Computed values

Task: estimate the r2SCAN with HSE06 band edges result for the O vacancy (V_{O}) in magnesite (CMgO₃) (in the growth that favours it most).
Answer: formation energy ΔEf with the Fermi level at the center of the bandgap 2.71 eV

Task: estimate the r2SCAN+U result for a (100)-oriented surface of CaMn₂O₄ marokite (top layer Ca, then O and Mn₂O₃).
Answer: isotropic surface stress f (tensile positive) 0.1 N/m

Q: What does r²SCAN give for a neutral Rh vacancy in Heusler Rh2MnSn (space group Fm-3m) (Rh-rich)?
A: The formation energy before relaxation is 1.23 eV and the change in net magnetic moment is -2.5 Bohr magnetons.

Task: estimate the r²SCAN result for a dilute Ga solute in Ir3Si4 (space group Pnma) (remark: it replaces Si; with a chemical potential of -0.45 eV for the replaced atom).
Answer: solution energy relative to the elemental solute -0.53 eV

Task: estimate the r2SCAN+rVV10 result for AgClO₄Pb₄ (space group #85).
Answer: calculated band-gap energy 2.49 eV

Task: estimate the r2SCAN with HSE06 band edges result for B vacancy in Tb3WO6(BO3) (space group P63) (remark: further charges may be stable).
Answer: number of unpaired electrons in the +3 charge state 2, number of unpaired electrons in the +2 charge state 1, number of unpaired electrons in the +1 charge state 0.00, number of unpaired electrons in the -1 charge state 0.00 and number of unpaired electrons in the -3 charge state 0.00

Q: What does r²SCAN give for a (001)-oriented surface of AgIrTi₄ (space group #123) (top layer Ag, then Ti)?
A: The work function is 3.95 eV.

Task: estimate the r2SCAN+rVV10 with HSE06 band edges result for an As-on-Ga antisite defect (As_{Ga}) in AsGa₄Sb₃ (space group #121) (remark: further charges may be stable).
Answer: emission linewidth at room temperature for electron capture by the +1 charge state 0.18 eV